First-principles data

1. Ru (P6₃/mmc), (0001) cleavage through a layer of substitutional Cu on Ru sites, 5.26 Cu per nm² or 1 per 3 primitive cells of the plane, neutral cell, cut between atomic planes 2.13 Å apart: RPBE on rescaled r2SCAN geometries (remark: the same calculation in r2SCAN missed its lab check) E_seg per Cu atom (bulk → relaxed cleavage surface, negative values weaken cohesion) -0.87 eV, relative change in relaxed work of separation with respect to the pure crystal -14.8 %
2. NiAl (Pm-3m), (110) cleavage through a layer of substitutional Cu on Ni sites, 2.16 Cu per nm² or 1 per 4 primitive cells of the plane, neutral cell, cut between atomic planes 2.02 Å apart, with Ni and Al outermost on both sides: RPBE on rescaled r2SCAN geometries (remark: not checked against measurements) E_seg per Cu atom (bulk → relaxed cleavage surface, negative values weaken cohesion) -0.37 eV, relative change in relaxed work of separation with respect to the pure crystal -4.3 %, relaxed W_sep (total for the two surfaces) 2.75 J m⁻²